At the an optimally tuned hybrid (PBE-based, with a spin-orbit correction) level, monoclinic GeO8P2Sr [C2/c] shows a theoretical band gap indirectness (E_dir − Eg) from the optimally tuned hybrid of 0.24 eV.

According to an optimally tuned hybrid (PBE-based, with a spin-orbit correction), cubic SrTiO3 [Pm-3m] has a theoretical band gap indirectness (E_dir − Eg) from the optimally tuned hybrid of 0.34 eV.

According to an optimally tuned hybrid (PBE-based, with a spin-orbit correction), trigonal As2Mg2Sr [P-3m1] has a theoretical band gap indirectness (E_dir − Eg) from the optimally tuned hybrid of 0.38 eV.

According to an optimally tuned hybrid (PBE-based, with a spin-orbit correction), tetragonal Cd2HgMgS4 [I-42m] has a theoretical band gap indirectness (E_dir − Eg) from the optimally tuned hybrid of 0.00 eV.

At the an optimally tuned hybrid (PBE-based) level, monoclinic tetrafluorobenzoquinone (C6O2F4) [P2_1/c] shows a theoretical band gap indirectness (E_dir − Eg) from the optimally tuned hybrid of 0.05 eV, an optimally tuned αSR of 45.5 % and a spread of the Wannier function used for tuning of 3.25 Å².

At the an optimally tuned hybrid (PBE-based, with a spin-orbit correction) level, chalcopyrite MgSiAs2 [I-42d] shows a theoretical band gap indirectness (E_dir − Eg) from the optimally tuned hybrid of 0.00 eV.

According to an optimally tuned hybrid (PBE-based, with a spin-orbit correction), monoclinic LuO4Y [Cm] has a theoretical band gap indirectness (E_dir − Eg) from the optimally tuned hybrid of 0.16 eV.

According to an optimally tuned hybrid (PBE-based, with a spin-orbit correction), CsZnInSe3 [Cmcm] has a theoretical band gap indirectness (E_dir − Eg) from the optimally tuned hybrid of 0.01 eV.

At the an optimally tuned hybrid (PBE-based, with a spin-orbit correction) level, monoclinic AsCsSe3 [P2_1] shows a theoretical band gap indirectness (E_dir − Eg) from the optimally tuned hybrid of 0.01 eV.

At the an optimally tuned hybrid (PBE-based, with a spin-orbit correction) level, rhombohedral CdMg2O6W [R3] shows a theoretical band gap indirectness (E_dir − Eg) from the optimally tuned hybrid of 0.18 eV.

At the an optimally tuned hybrid (PBE-based, with a spin-orbit correction) level, BGO (bismuth orthogermanate) shows a theoretical band gap indirectness (E_dir − Eg) from the optimally tuned hybrid of 0.05 eV.

At the an optimally tuned hybrid (PBE-based, with a spin-orbit correction) level, Ag2AlBS4 [I-4] shows a theoretical band gap indirectness (E_dir − Eg) from the optimally tuned hybrid of 0.18 eV.

At the an optimally tuned hybrid (PBE-based, with a spin-orbit correction) level, tetragonal Ag2BGaSe4 [I-4] shows a theoretical band gap indirectness (E_dir − Eg) from the optimally tuned hybrid of 0.01 eV.

According to an optimally tuned hybrid (PBE-based, with a spin-orbit correction), orthorhombic O5Y2Zr [Cmc2_1] has a theoretical band gap indirectness (E_dir − Eg) from the optimally tuned hybrid of 0.00 eV.

According to an optimally tuned hybrid (PBE-based), periclase (magnesium monoxide) has a theoretical band gap indirectness (E_dir − Eg) from the optimally tuned hybrid of 0.00 eV, an optimally tuned αSR of 34.4 % and a spread of the Wannier function used for tuning of 0.88 Å².

According to an optimally tuned hybrid (PBE-based, with a spin-orbit correction), monoclinic hafnium triselenide (HfSe3) [P2_1/m] has a theoretical band gap indirectness (E_dir − Eg) from the optimally tuned hybrid of 0.39 eV.

At the an optimally tuned hybrid (PBE-based, with a spin-orbit correction) level, monoclinic BGa3N4 [Cm] shows a theoretical band gap indirectness (E_dir − Eg) from the optimally tuned hybrid of 0.00 eV.

According to an optimally tuned hybrid (PBE-based), monoclinic CuMo2O8Tm [P2/c] (remark: 4f levels left out) has a theoretical band gap indirectness (E_dir − Eg) from the optimally tuned hybrid of 0.25 eV, an optimally tuned αSR of 21.1 % and a spread of the Wannier function used for tuning of 4.01 Å².

According to an optimally tuned hybrid (PBE-based, with a spin-orbit correction), Mg3Te2Se [Cc] has a theoretical band gap indirectness (E_dir − Eg) from the optimally tuned hybrid of 0.00 eV.

According to an optimally tuned hybrid (PBE-based, with a spin-orbit correction), orthorhombic ClSeY [Pmmn] has a theoretical band gap indirectness (E_dir − Eg) from the optimally tuned hybrid of 0.10 eV.

According to an optimally tuned hybrid (PBE-based), wadsleyite (Mg2SiO4) [Imma] has a theoretical band gap indirectness (E_dir − Eg) from the optimally tuned hybrid of 0.00 eV, an optimally tuned αSR of 36.1 % and a spread of the Wannier function used for tuning of 0.86 Å².

According to an optimally tuned hybrid (PBE-based), monoclinic LiO6ScSi2 [C2/c] has a theoretical band gap indirectness (E_dir − Eg) from the optimally tuned hybrid of 0.13 eV, an optimally tuned αSR of 35.4 % and a spread of the Wannier function used for tuning of 0.90 Å².

According to an optimally tuned hybrid (PBE-based, with a spin-orbit correction), orthorhombic lithium selenoindate has a theoretical band gap indirectness (E_dir − Eg) from the optimally tuned hybrid of 0.00 eV.

According to an optimally tuned hybrid (PBE-based, with a spin-orbit correction), MgCd2Se3 [Imm2] has a theoretical band gap indirectness (E_dir − Eg) from the optimally tuned hybrid of 0.00 eV.

According to an optimally tuned hybrid (PBE-based, with a spin-orbit correction), K2CuNbSe4 [Fddd] has a theoretical band gap indirectness (E_dir − Eg) from the optimally tuned hybrid of 0.20 eV.

According to an optimally tuned hybrid (PBE-based, with a spin-orbit correction), Li2Ba2Se3 [R-3m] has a theoretical band gap indirectness (E_dir − Eg) from the optimally tuned hybrid of 0.32 eV.

According to an optimally tuned hybrid (PBE-based, with a spin-orbit correction), orthorhombic strontium tetraborate (SrB4O7) [Pmn2_1] has a theoretical band gap indirectness (E_dir − Eg) from the optimally tuned hybrid of 0.36 eV.

According to an optimally tuned hybrid (PBE-based, with a spin-orbit correction), orthorhombic AsGeSe [Pnna] has a theoretical band gap indirectness (E_dir − Eg) from the optimally tuned hybrid of 0.12 eV.

According to an optimally tuned hybrid (PBE-based, with a spin-orbit correction), kesterite BeCu2Se4Sn has a theoretical band gap indirectness (E_dir − Eg) from the optimally tuned hybrid of 0.00 eV.

At the an optimally tuned hybrid (PBE-based, with a spin-orbit correction) level, pyroxene-type BiGaO3 shows a theoretical band gap indirectness (E_dir − Eg) from the optimally tuned hybrid of 0.07 eV.

According to an optimally tuned hybrid (PBE-based, with a spin-orbit correction), monoclinic AgO8ScW2 [P2/c] has a theoretical band gap indirectness (E_dir − Eg) from the optimally tuned hybrid of 0.28 eV.

At the an optimally tuned hybrid (PBE-based, with a spin-orbit correction) level, monoclinic Ag2Al2S3Te [C2] shows a theoretical band gap indirectness (E_dir − Eg) from the optimally tuned hybrid of 0.07 eV.